DFT results

We ran DFT (LDA) on the V_O^{×} defect (site 8 of 8) in monoclinic ZrTi3O8 (space group Pm, No. 6) (cell size N_atoms = 24) and found that its calculated largest energy gap near the Fermi level is 2.736 eV and its calculated energy gap between occupied and unoccupied states is 0.252 eV.
When tetragonal Ba3CaF4Cl4 (space group I4mm, No. 107) is calculated with DFT (PBE) (remark: doubtful), the reciprocal of the direction-averaged inverse hole effective mass is 1.943 m_0.
When tetragonal TiZrCN(110) (space group P4/mmm, No. 123) (6.7 Å thick) is calculated with DFT (r2SCAN), the specific surface energy is 1.34 J/m2.
We ran DFT (LDA) on Si2CO6 (space group C2) and found that its average electronic part of the relative permittivity is 2.806.
We ran PBE+D3(BJ) on an isolated sheet of rhombohedral InSbTe3 (space group R3m, No. 160) (3L) and found that its cleavage energy is 0.51 J/m2.
When orthorhombic CoFe(110) (space group Cmme, No. 67) (9.1 Å thick) is calculated with MACE-MPA-0 (machine-learned potential), the specific surface energy is 2.55 J/m2.
When an isolated sheet of monoclinic SbTaSe4 (space group Cm, No. 8) (2L) is calculated with PBE+D3(BJ), the cleavage energy is 0.46 J/m2.
When the C_N defect (site 4 of 4) in trigonal WMoN2 (space group P3m1, No. 156) (1 out of 16) is calculated with r2SCAN+rVV10, the density of states N(E) averaged over approximately EF ± 0.4 eV is 0.329 states/eV per atom.